Relaxed structures from a DFT study of W on Si's site near the interface of SiO2 on Si3N4

They can include metastable forms and reference structures, such as a clean host or a free molecule. Learned potentials proposed many of the starting structures, and made any amorphous part.

A periodic cell (H11N81O75Si96W, charge -3, net moment 1 μB), relaxed in r2SCAN:
264
Lattice="11.3 0 0 0 11.3 0 0.0291 0.0511 25.4063" pbc="T T T"
O 6.334 10.123 0.125
N 1.751 6.414 0.237
Si 6.925 8.61 0.251
Si 3.254 9.703 0.297
O 10.578 10.577 0.335
O 8.99 5.943 0.368
N 10.745 7.857 0.418
Si 9.67 2.179 0.67
O 5.053 5.948 0.834
N 4.236 8.354 0.808
O 11.143 2.831 0.866
N 1.721 9.226 0.869
Si 1.203 1.874 0.994
Si 6.143 4.79 1.105
N 3.818 11.113 1.078
Si 3.533 3.791 1.175
N 8.374 3.061 1.292
Si 5.551 10.893 1.277
Si 10.043 6.606 1.408
O 2.602 2.495 1.493
N 6.312 1.024 1.592
N 5.122 3.499 1.729
N 9.296 0.808 1.835
N 6.692 7.951 1.83
Si 1.552 6.063 1.872
Si 10.673 11.084 1.913
N 11.217 5.46 1.964
Si 7.819 1.566 2.08
N 0.729 0.832 2.236
N 2.752 4.912 2.224
N 7.164 5.259 2.436
Si 5.083 8.386 2.361
Si 1.361 9.117 2.571
Si 5.549 2.139 2.708
Si 8.089 3.864 2.797
N 5.26 10.023 2.788
N 9.207 7.096 2.906
N 11.036 9.707 2.855
Si 3.799 10.966 2.871
Si 7.451 6.908 2.961
N 1.545 7.457 3.029
H 10.316 8.998 2.957
N 7.115 2.521 3.402
Si 11.039 4.583 3.438
H 3.701 6.827 3.446
N 2.428 10.125 3.501
N 4.354 1.196 3.581
N 0.953 3.404 3.691
N 9.541 3.827 3.736
N 4.458 7.457 3.668
Si 0.76 1.682 3.816
Si 2.488 4.222 3.773
H 9.782 1.885 4.114
N 10.514 1.276 4.447
Si 9.729 6.697 4.545
N 11.229 5.957 4.619
N 6.88 7.38 4.576
Si 1.45 6.828 4.7
N 3.588 3.462 4.803
N 2.523 5.576 4.751
N 2.008 1.112 4.867
Si 3.582 1.822 5.035
N 8.495 5.545 5.117
Si 5.288 7.18 5.149
Si 1.93 10.69 5.083
H 7.478 2.42 5.22
Si 9.078 4.004 5.456
N 0.364 10.413 5.666
Si 10.326 0.319 5.795
N 9.329 7.768 5.847
Si 7.838 6.842 5.922
N 8.143 2.672 5.959
Si 3.44 4.791 6.017
N 4.944 5.654 5.976
N 1.894 7.684 6.162
N 3.112 10.127 6.214
H 5.598 10.681 6.291
N 8.969 10.675 6.276
H 10.934 4.943 6.376
N 5.102 8.265 6.539
N 4.216 1.525 6.613
N 10.221 4.278 6.651
Si 3.388 8.505 6.769
Si 9.347 9.079 6.894
Si 4.349 11.128 6.904
N 10.778 0.848 7.332
N 2.24 5.168 7.355
Si 5.839 5.259 7.4
N 7.051 6.565 7.397
Si 0.41 10.647 7.374
Si 7.522 2.476 7.558
N 6.175 3.566 7.63
Si 1.835 6.782 7.703
N 7.742 9.156 7.748
Si 6.362 8.139 7.843
Si 8.041 10.893 7.762
N 6.861 0.851 7.873
Si 4.61 2.726 7.922
N 10.808 9.294 7.943
N 1.673 0.204 8.149
Si 10.278 3.775 8.248
N 0.596 3.144 8.283
N 3.179 7.678 8.296
Si 0.565 1.481 8.466
N 8.977 2.686 8.526
Si 1.947 4.078 8.627
N 4.293 10.824 8.614
N 4.95 5.551 8.83
N 3.237 3.096 8.896
N 0.593 6.972 8.926
Si 5.685 0.434 9.165
N 8.914 11.156 9.225
Si 0.286 8.626 9.301
Si 4.31 7.01 9.417
Si 2.683 10.955 9.408
N 5.622 8.158 9.454
Si 9.458 1.458 9.647
N 5.153 1.941 9.589
N 10.209 4.89 9.56
H 5.305 4.974 9.585
N 1.742 9.54 9.868
N 11.137 1.291 10.034
H 9.395 4.778 10.146
N 1.684 4.853 10.162
Si 0.234 5.768 10.177
N 6.437 10.693 10.286
Si 3.639 2.267 10.362
N 2.616 0.899 10.617
Si 8.024 11.2 10.678
Si 5.826 9.184 10.816
N 10.908 8.732 10.88
N 8.393 1.593 10.98
N 3.853 6.501 11.019
H 8.786 7.113 10.998
Si 2.907 5.017 11.33
Si 0.769 1.086 11.5
Si 1.168 9.295 11.464
N 3.664 3.482 11.689
Si 9.964 7.591 11.737
N 11.137 6.285 11.818
O 6.973 8.761 11.934
N 4.422 9.197 11.905
Si 3.728 7.652 12.294
N 0.927 10.743 12.285
N 8.613 10.783 12.264
N 2.012 8.046 12.408
Si 8.962 1.205 12.53
N 10.585 1.631 12.683
O 2.21 5.44 12.762
Si 1.125 6.64 12.909
O 5.572 4.715 12.995
Si 7.349 9.963 13.004
N 5.999 11.079 13.055
Si 4.431 3.545 13.26
N 9.572 8.191 13.304
Si 4.528 10.258 13.317
H 10.1 9.043 13.48
O 3.211 11.155 13.596
O 7.882 1.693 13.682
O 5.249 2.231 13.678
N 4.626 7.061 13.756
Si 1.629 10.809 13.812
Si 5.964 5.962 13.944
O 7.424 6.742 13.927
Si 6.385 1.158 13.985
Si 11.291 1.917 14.15
O 1.012 3.167 14.289
O 0.781 6.897 14.495
Si 8.376 7.964 14.506
O 3.48 3.794 14.612
O 0.85 0.621 14.664
N 7.503 9.448 14.656
O 1.433 9.469 14.689
N 4.785 9.552 14.914
Si 4.459 7.926 15.241
O 10.136 2.142 15.257
Si 2.139 3.346 15.438
O 6.13 5.189 15.383
Si 1.465 8.048 15.431
O 6.309 0.532 15.504
Si 6.221 10.192 15.644
O 2.982 7.637 15.812
O 9.091 7.794 15.953
O 2.362 1.928 16.26
O 5.551 7.425 16.372
O 1.475 4.4 16.535
Si 10.158 2 16.841
Si 6.278 6.012 16.76
O 10.461 5.823 16.857
O 0.775 8.258 16.878
O 8.674 1.548 17.239
Si 9.27 6.834 17.238
O 0.023 1 17.333
O 6.124 9.978 17.271
Si 1.632 0.936 17.362
O 7.781 6.164 17.356
O 1.932 10.616 17.428
O 10.467 3.397 17.546
Si 0.138 4.677 17.463
O 5.455 5.19 17.849
Si 1.218 9.287 18.066
O 4.638 2.793 18.341
Si 7.911 1.817 18.623
Si 5.797 10.778 18.649
O 2.219 1.573 18.742
O 7.21 3.282 18.678
O 9.639 7.56 18.656
O 11.108 9.726 18.75
O 4.335 0.162 18.792
O 6.771 0.73 18.785
Si 5.719 3.919 18.795
O 0.474 5.042 18.968
Si 3.783 1.657 19.13
O 2.178 8.487 19.129
Si 9.981 8.88 19.553
O 8.991 1.535 19.779
O 8.559 9.618 19.775
O 6.022 9.838 19.96
O 5.543 4.528 20.275
O 3.767 6.54 20.288
Si 2.466 7.528 20.435
Si 0.68 5.018 20.593
O 3.899 2.156 20.661
O 1.827 3.862 20.71
O 1.185 6.585 20.705
Si 7.369 9.831 20.875
O 10.596 8.775 21.061
Si 4.73 5.586 21.196
Si 8.948 0.997 21.305
O 10.56 4.493 21.271
Si 3.034 3.2 21.549
O 7.658 11.302 21.549
O 10.24 0.079 21.601
O 2.851 8.502 21.683
O 5.79 6.481 21.995
O 7.276 8.656 21.986
O 8.953 2.384 22.131
O 3.848 4.534 22.125
Si 10.853 9.987 22.146
O 1.131 10.312 22.346
Si 10.066 3.53 22.521
O 2.572 2.301 22.773
O 1.148 5.436 22.864
Si 6.822 7.358 22.888
O 11.315 2.688 23.049
Si 2.196 9.247 22.954
O 8.105 6.425 23.247
O 10.133 9.497 23.499
O 9.362 4.306 23.762
O 1.249 8.225 23.771
Si 1.436 2.805 23.854
O 3.786 6.636 23.957
O 3.252 9.836 24.045
W 2.312 5.265 24.141
N 6.187 7.759 24.414
Si 8.341 5.347 24.458
H 9.505 1.736 24.716
O 1.446 1.483 24.869
O 3.681 4.159 25.022
O 6.939 4.738 25.036
Si 4.74 7.147 25.133
Si 10.008 9.274 25.096
Si 1.1 7.973 25.356
O 8.489 8.922 25.368

A periodic cell (H11N81O75Si96W, charge -2), relaxed in r2SCAN:
264
Lattice="11.3 0 0 0 11.3 0 0.0291 0.0511 25.4063" pbc="T T T"
O 8.451 8.892 0.014
O 6.33 10.164 0.143
N 1.765 6.414 0.181
Si 6.907 8.642 0.256
Si 3.221 9.742 0.285
O 10.549 10.608 0.341
O 8.953 5.959 0.389
N 10.741 7.877 0.416
Si 9.636 2.206 0.659
O 5.006 6.006 0.839
N 4.225 8.418 0.817
N 1.691 9.252 0.843
O 11.096 2.858 0.899
Si 1.171 1.922 0.977
Si 3.486 3.825 1.118
Si 6.085 4.839 1.092
N 3.784 11.155 1.083
N 8.329 3.078 1.277
Si 5.517 10.926 1.275
Si 10.029 6.631 1.387
O 2.572 2.529 1.509
N 6.265 1.062 1.601
N 5.071 3.544 1.727
Si 1.533 6.071 1.79
N 9.262 0.839 1.859
N 6.665 8 1.854
Si 10.643 11.118 1.903
N 11.196 5.484 1.954
Si 7.78 1.592 2.071
N 0.702 0.87 2.24
N 2.73 4.929 2.21
N 7.12 5.288 2.433
Si 5.056 8.441 2.359
Si 1.324 9.155 2.528
Si 5.51 2.191 2.692
Si 8.05 3.893 2.765
N 5.226 10.079 2.81
Si 7.423 6.929 2.939
N 9.179 7.105 2.908
H 10.293 9.026 2.914
N 11.006 9.748 2.862
Si 3.763 11.018 2.863
N 1.496 7.501 2.994
N 7.077 2.561 3.401
Si 11.009 4.599 3.4
H 3.643 6.913 3.437
N 2.396 10.157 3.495
N 4.301 1.272 3.608
N 0.922 3.423 3.701
N 9.512 3.841 3.707
Si 2.443 4.236 3.735
N 4.427 7.502 3.679
Si 0.732 1.7 3.804
H 9.724 1.775 4.012
N 10.491 1.305 4.465
Si 9.693 6.696 4.528
N 11.197 5.971 4.619
Si 1.379 6.893 4.631
N 6.856 7.359 4.59
N 2.468 5.654 4.651
N 1.966 1.131 4.907
N 3.462 3.514 4.938
Si 3.533 1.855 5.073
N 8.483 5.529 5.14
Si 5.265 7.197 5.135
Si 1.903 10.7 5.063
H 7.42 2.46 5.174
Si 9.066 3.981 5.416
N 0.341 10.396 5.667
Si 10.303 0.303 5.768
N 8.073 2.691 5.94
Si 3.32 4.967 5.898
Si 7.814 6.819 5.921
N 9.296 7.757 5.855
N 4.878 5.655 6.01
N 1.886 7.667 6.158
N 3.078 10.13 6.228
H 10.944 4.884 6.295
N 8.938 10.673 6.27
H 5.559 10.671 6.41
N 5.083 8.263 6.546
N 10.242 4.216 6.601
N 4.181 1.53 6.675
Si 3.368 8.504 6.76
Si 9.314 9.07 6.881
Si 4.283 11.123 6.953
N 10.754 0.839 7.313
N 2.287 5.146 7.329
Si 5.799 5.261 7.418
N 7.02 6.537 7.401
Si 0.382 10.628 7.364
Si 7.485 2.478 7.526
N 6.078 3.532 7.646
Si 1.839 6.776 7.69
N 7.713 9.149 7.744
Si 7.999 10.882 7.741
Si 6.342 8.122 7.838
N 6.816 0.857 7.914
N 10.78 9.282 7.949
N 1.652 0.193 8.148
Si 4.688 2.538 8.073
Si 10.281 3.773 8.207
N 0.615 3.138 8.281
N 3.171 7.672 8.3
Si 0.553 1.477 8.407
N 8.945 2.706 8.489
Si 1.982 4.058 8.607
N 4.234 10.834 8.69
N 4.908 5.533 8.841
N 3.289 3.086 8.883
N 0.601 6.943 8.919
Si 5.681 0.361 9.228
N 8.894 11.155 9.188
Si 0.261 8.594 9.289
Si 4.3 7.008 9.427
Si 2.616 10.953 9.433
N 5.627 8.136 9.459
Si 9.423 1.456 9.573
N 10.241 4.846 9.554
H 5.286 4.977 9.6
N 5.114 1.849 9.709
N 1.716 9.533 9.871
N 11.103 1.258 9.97
N 1.725 4.83 10.145
H 9.372 4.852 10.066
Si 0.26 5.734 10.178
N 6.485 10.64 10.296
Si 3.583 2.287 10.415
N 2.43 0.983 10.671
Si 8.07 11.179 10.677
Si 5.889 9.126 10.837
N 10.912 8.676 10.883
N 8.456 1.581 10.97
N 3.877 6.485 11.034
H 8.804 7.036 11.024
Si 2.932 5.015 11.343
Si 0.659 0.863 11.377
Si 1.18 9.208 11.463
N 3.66 3.465 11.721
N 11.175 6.243 11.824
Si 9.978 7.53 11.758
O 7.07 8.741 11.928
N 4.495 9.156 11.914
N 8.72 10.77 12.245
Si 3.776 7.628 12.322
N 0.95 10.673 12.276
N 2.046 8.006 12.394
Si 9.085 1.192 12.492
N 10.799 1.609 12.603
O 2.228 5.405 12.772
Si 1.154 6.61 12.932
O 5.573 4.713 13.008
Si 7.457 9.938 13.01
N 6.104 11.062 13.026
Si 4.468 3.521 13.297
N 9.6 8.137 13.318
Si 4.637 10.232 13.311
H 10.193 8.932 13.541
O 3.293 11.116 13.487
O 8 1.691 13.626
O 5.343 2.218 13.635
N 4.651 7.053 13.778
Si 1.734 10.754 13.785
O 7.442 6.723 13.945
Si 6.494 1.153 13.951
Si 5.984 5.943 13.981
Si 0.087 1.873 14.172
O 1.003 3.184 14.38
O 0.839 6.893 14.51
Si 8.412 7.925 14.542
O 1.03 0.627 14.593
O 3.502 3.733 14.625
O 1.526 9.435 14.663
N 7.576 9.436 14.658
N 4.862 9.556 14.906
O 10.144 1.876 15.179
Si 4.52 7.933 15.268
O 6.14 5.162 15.408
O 6.418 0.536 15.464
Si 2.167 3.365 15.524
Si 1.525 8.036 15.466
Si 6.298 10.2 15.653
O 3.047 7.645 15.842
O 9.142 7.769 15.969
O 2.364 1.937 16.313
O 5.639 7.424 16.357
O 1.58 4.459 16.601
Si 10.172 1.978 16.791
Si 6.333 5.995 16.788
O 10.593 5.9 16.946
O 0.812 8.293 16.877
O 8.685 1.614 17.24
O 10.514 3.451 17.247
O 7.853 6.118 17.335
Si 9.332 6.83 17.283
O 6.164 9.998 17.263
O 0.036 1.02 17.361
Si 1.647 0.95 17.433
O 1.943 10.636 17.433
Si 0.207 4.686 17.54
O 5.489 5.224 17.89
Si 1.255 9.301 18.094
O 4.633 2.823 18.348
Si 7.925 1.854 18.639
O 7.206 3.307 18.704
O 9.625 7.584 18.69
Si 5.821 10.799 18.651
O 4.361 0.185 18.763
O 6.8 0.746 18.757
O 2.238 1.574 18.802
Si 5.711 3.938 18.839
O 11.141 9.714 18.776
O 0.411 4.836 19.087
O 2.265 8.519 19.103
Si 3.813 1.672 19.163
Si 9.996 8.893 19.592
O 8.998 1.563 19.792
O 8.575 9.64 19.792
O 6.036 9.847 19.945
O 5.515 4.524 20.318
O 3.748 6.518 20.362
Si 2.462 7.535 20.422
O 1.143 6.628 20.514
O 3.973 2.145 20.689
O 1.888 3.829 20.716
Si 0.726 5.014 20.772
Si 7.372 9.838 20.883
O 10.6 8.791 21.096
Si 8.932 1.013 21.32
O 10.53 4.479 21.328
Si 4.707 5.564 21.27
O 7.64 11.315 21.547
O 10.222 0.094 21.602
Si 3.039 3.13 21.601
O 2.814 8.527 21.665
O 5.794 6.46 22.033
O 7.259 8.659 21.986
O 8.912 2.381 22.168
O 3.855 4.477 22.206
Si 10.845 10.017 22.168
O 1.116 10.352 22.361
Si 10.043 3.516 22.56
O 1.198 5.43 22.57
O 2.536 2.128 22.729
Si 6.809 7.369 22.907
Si 2.176 9.267 22.945
O 11.288 2.663 23.078
O 8.103 6.449 23.272
O 10.098 9.533 23.511
O 1.207 8.251 23.744
Si 1.463 2.827 23.803
O 9.325 4.288 23.81
W 2.327 5.211 23.938
O 3.762 6.721 23.925
O 3.232 9.858 24.04
N 6.173 7.79 24.431
Si 8.316 5.356 24.468
H 9.479 1.725 24.722
O 1.431 1.516 24.875
O 3.674 4.197 24.981
O 6.898 4.773 25.044
Si 4.687 7.195 25.117
Si 9.995 9.293 25.103
Si 1.107 7.954 25.324

A periodic cell (H11N81O75Si96W, charge -2), relaxed in r2SCAN:
264
Lattice="11.3 0 0 0 11.3 0 0.0291 0.0511 25.4063" pbc="T T T"
O 8.478 8.934 0.044
O 6.336 10.195 0.13
O 9.054 5.931 0.343
N 1.813 6.528 0.309
Si 6.939 8.691 0.274
Si 3.238 9.782 0.287
O 10.564 10.647 0.338
N 10.754 7.904 0.433
Si 9.612 2.221 0.654
O 11.084 2.882 0.808
O 5.032 5.985 0.777
N 4.238 8.444 0.82
N 1.706 9.309 0.857
Si 1.142 1.946 0.956
Si 3.477 3.954 1.007
Si 6.139 4.835 1.081
N 3.8 11.199 1.051
O 2.538 2.637 1.297
N 8.336 3.119 1.276
Si 5.533 10.98 1.259
Si 10.059 6.636 1.405
N 6.274 1.119 1.565
N 5.062 3.598 1.672
N 9.259 0.871 1.847
N 6.669 8.024 1.848
Si 1.591 6.149 1.937
Si 10.649 11.163 1.917
N 11.26 5.52 1.962
Si 7.777 1.637 2.083
N 0.714 0.918 2.226
N 2.795 4.981 2.259
N 7.155 5.323 2.406
Si 5.077 8.492 2.393
Si 1.344 9.215 2.565
Si 5.498 2.256 2.653
Si 8.078 3.93 2.785
N 5.241 10.138 2.785
Si 3.772 11.083 2.849
N 9.201 7.119 2.893
N 11.019 9.789 2.853
Si 7.441 6.957 2.953
H 10.306 9.076 2.972
N 1.522 7.566 3.054
N 7.065 2.614 3.383
Si 11.051 4.62 3.417
N 4.29 1.343 3.548
H 3.674 6.955 3.476
N 2.42 10.222 3.477
N 0.971 3.441 3.672
N 9.552 3.859 3.698
N 4.458 7.551 3.696
Si 0.764 1.724 3.83
Si 2.49 4.266 3.769
H 9.766 1.838 4.108
N 10.532 1.298 4.473
Si 9.718 6.709 4.533
N 11.226 5.99 4.61
N 6.887 7.388 4.581
N 2.491 5.687 4.673
Si 1.404 6.926 4.704
N 2.01 1.161 4.895
N 3.505 3.55 4.949
Si 3.572 1.89 5.077
N 8.497 5.543 5.109
Si 1.95 10.732 5.089
H 7.464 2.463 5.196
Si 5.3 7.235 5.165
Si 9.103 4.004 5.434
N 0.399 10.414 5.673
Si 10.364 0.316 5.816
N 9.335 7.765 5.842
N 8.15 2.682 5.926
Si 3.357 5 5.927
Si 7.85 6.841 5.924
N 4.915 5.69 6.003
H 5.639 10.724 6.134
N 1.91 7.693 6.192
N 3.144 10.136 6.183
N 9.006 10.662 6.273
H 10.963 4.929 6.355
N 4.264 1.534 6.615
N 10.263 4.246 6.62
N 5.13 8.299 6.554
Si 3.41 8.531 6.793
Si 4.419 11.114 6.839
Si 9.381 9.069 6.9
N 2.321 5.146 7.331
N 10.812 0.828 7.356
Si 5.854 5.264 7.408
N 7.057 6.555 7.389
Si 0.443 10.631 7.393
Si 7.548 2.461 7.524
N 6.145 3.545 7.564
Si 1.876 6.772 7.721
N 7.772 9.145 7.745
N 6.885 0.83 7.837
Si 8.081 10.883 7.757
Si 6.388 8.141 7.863
N 10.841 9.264 7.935
Si 4.755 2.552 8.029
N 1.705 0.178 8.181
N 0.666 3.107 8.246
Si 10.332 3.733 8.221
N 3.224 7.659 8.297
Si 0.588 1.447 8.521
N 8.987 2.679 8.499
N 4.37 10.759 8.531
Si 2.027 4.022 8.605
N 4.964 5.523 8.828
N 3.36 3.078 8.853
N 0.627 6.934 8.908
Si 5.733 0.346 9.153
N 8.928 11.152 9.226
Si 0.324 8.595 9.299
Si 4.343 6.987 9.433
Si 2.756 10.907 9.409
N 10.266 4.837 9.535
N 5.657 8.122 9.466
N 5.265 1.88 9.593
H 5.293 4.927 9.579
Si 9.45 1.463 9.66
N 1.776 9.5 9.869
N 11.118 1.321 10.063
N 1.75 4.824 10.115
H 9.431 4.766 10.098
Si 0.282 5.721 10.162
N 6.472 10.633 10.282
Si 3.724 2.208 10.37
N 2.872 0.789 10.594
Si 8.045 11.172 10.686
Si 5.848 9.139 10.839
N 10.92 8.695 10.858
N 8.364 1.576 10.978
N 3.879 6.475 11.018
H 8.809 7.061 10.98
Si 2.946 4.981 11.317
Si 1.163 9.305 11.467
Si 0.661 1.222 11.642
N 3.719 3.456 11.662
Si 9.985 7.55 11.717
N 11.17 6.247 11.79
N 4.437 9.158 11.9
O 6.994 8.725 11.951
Si 3.732 7.625 12.295
N 0.855 10.734 12.288
N 8.6 10.778 12.282
N 2.022 8.03 12.408
Si 8.891 1.209 12.555
N 10.486 1.668 12.742
O 2.23 5.408 12.736
Si 1.146 6.612 12.895
O 5.585 4.668 13.006
Si 7.346 9.938 13.016
N 5.986 11.043 13.059
Si 4.43 3.512 13.265
N 9.582 8.151 13.284
Si 4.506 10.228 13.309
H 10.121 8.997 13.464
O 3.18 11.1 13.594
O 7.822 1.692 13.706
O 5.197 2.175 13.694
N 4.624 7.018 13.755
Si 1.583 10.803 13.798
Si 5.969 5.926 13.942
O 7.428 6.705 13.915
Si 6.343 1.119 14.005
Si 11.297 1.947 14.16
O 1.02 3.194 14.317
O 0.782 6.865 14.479
Si 8.386 7.922 14.489
O 3.488 3.777 14.623
O 0.821 0.622 14.668
N 7.509 9.406 14.659
O 1.379 9.465 14.7
N 4.779 9.512 14.901
Si 4.443 7.89 15.232
O 10.185 2.229 15.309
O 6.138 5.16 15.384
Si 1.444 8.034 15.412
O 6.288 0.483 15.518
Si 2.154 3.32 15.456
Si 6.212 10.14 15.633
O 2.962 7.626 15.798
O 9.102 7.733 15.936
O 2.358 1.89 16.277
O 5.525 7.391 16.374
O 1.509 4.38 16.573
Si 6.262 5.987 16.757
Si 10.202 1.991 16.876
O 10.425 5.737 16.87
O 0.756 8.205 16.874
O 8.696 1.557 17.218
Si 9.255 6.787 17.231
O 0.023 0.924 17.331
O 6.109 9.915 17.259
Si 1.633 0.875 17.369
O 7.759 6.145 17.371
Si 0.165 4.653 17.473
O 1.935 10.547 17.483
O 10.578 3.328 17.689
O 5.438 5.154 17.84
Si 1.184 9.215 18.078
O 4.629 2.773 18.364
Si 7.906 1.775 18.587
Si 5.785 10.735 18.618
O 6.774 0.677 18.736
O 7.209 3.24 18.666
O 9.634 7.513 18.656
O 11.079 9.69 18.748
O 4.332 0.133 18.779
O 2.211 1.532 18.751
Si 5.728 3.893 18.785
O 0.524 5.151 18.964
Si 3.777 1.62 19.127
O 2.046 8.334 19.183
Si 9.953 8.844 19.543
O 8.983 1.47 19.745
O 8.535 9.586 19.762
O 5.99 9.792 19.934
O 5.605 4.528 20.264
O 3.782 6.519 20.309
Si 2.452 7.455 20.506
Si 0.683 4.966 20.552
O 3.89 2.109 20.669
O 1.782 3.793 20.76
Si 7.333 9.798 20.844
O 1.267 6.43 21.011
O 10.567 8.747 21.063
Si 4.766 5.554 21.187
Si 8.874 0.964 21.272
O 10.617 4.502 21.356
Si 3.047 3.168 21.547
O 7.588 11.274 21.518
O 10.159 0.052 21.624
O 2.843 8.503 21.689
O 8.803 2.396 22.046
O 7.27 8.628 21.963
O 3.874 4.488 22.078
O 5.787 6.444 22.052
Si 10.807 9.967 22.141
O 1.087 10.305 22.348
Si 9.974 3.457 22.47
O 2.529 2.256 22.757
O 11.149 2.415 22.853
Si 6.841 7.352 22.892
Si 2.176 9.256 22.945
O 8.136 6.429 23.246
O 10.127 9.483 23.52
Si 1.228 2.518 23.655
O 9.359 4.256 23.742
O 1.265 8.192 23.764
O 3.829 6.766 23.964
O 3.221 9.874 24.033
O 1.249 4.101 24.091
W 2.626 5.34 24.443
Si 8.371 5.342 24.448
N 6.239 7.824 24.423
H 9.428 1.745 24.714
O 1.299 1.426 24.843
O 3.879 3.958 24.766
O 6.946 4.791 25.018
Si 10.014 9.326 25.123
Si 4.798 7.269 25.157
Si 1.097 8.04 25.365
